DFT results

According to HISS+SOC, a (100)-oriented La₂AgCu surface (space group Pmn2₁) (d_slab = 7.0 Å) has an E_vac − E_F of 3.06 eV. According to PBEsol, Bi substituting for Co in Co2C (space group Pnnm) (1 in 16) has a mean density of states in a window of roughly ±0.4 eV centred on E_F of 0.905 states/eV per atom.